Al4AsPSb2 [Pmm2], Pm order with 62% unlike pairs by PW91 (remark: doubtful: it includes the strain energy of another functional's geometry) → energy relative to the Pm ordering with 46% unlike pairs 16.77 meV per atom
Cd₄AsPCl₂ [P1, no. 1] by LAK (remark: doubtful: it includes the strain energy of another functional's geometry) → energy relative to the Pm ordering with 46% unlike pairs -55.02 meV per atom
Mg₄SSeTe₂ [Cm, no. 8] by PBEsol+D3(BJ) (remark: doubtful: it includes the strain energy of another functional's geometry) → energy relative to the Pm ordering with 46% unlike pairs -6.829 meV per atom